Calculated properties

We ran HSE on Y2SeH4 in R-3m (remark: without LO-TO splitting) and found that its highest zone-center phonon frequency is 1230 cm⁻¹.
We ran r²SCAN on monoclinic ordered Cd0.4Zn0.6O in Cm (uniaxial ε_[100] = +2.4%, ε⊥ = 0) (remark: without LO-TO splitting) and found that its highest zone-center phonon frequency is 525 cm⁻¹.
When orthorhombic lanthanum oxide in Pnma is calculated with r²SCAN, the static dielectric constant is 38.4. Experiment gives La2O3 (P-3m1) a static permittivity of 30 (approximate).
We ran PBEsol on HSE06 bands + SOC on trigonal AlBNP in P3m1 and found that its electron mobility at 300 K (mean over directions) is 372.7 cm²/(V s), its electron mobility at 300 K (in the basal plane) is 309.2 cm²/(V s), its electron mobility at 300 K (along c) is 499.8 cm²/(V s), its hole mobility at 300 K (mean over directions) is 193.8 cm²/(V s), its hole mobility at 300 K (in the basal plane) is 266.5 cm²/(V s) and its hole mobility at 300 K (along c) is 48.52 cm²/(V s).
When rhombohedral titanium tin carbide in R3m is calculated with r²SCAN, the lowest optical phonon at the zone centre (negative if imaginary) is 98.29 cm⁻¹.
We ran HSE on NbRh2Pd in P4/mmm and found that its elastic Debye temperature is 453.7 K.
When Pb2MgCrO6 in I4/m is calculated with HSE (remark: doubtful), the calculated band gap is 0.28 eV.
We ran SCAN+rVV10 on cubic Be4TeO3 in P-43m (remark: doubtful: the cell and its end members may not have kept one structure) and found that its energy of mixing from BeTe and BeO in the F-43m structure is 803.2 meV/atom.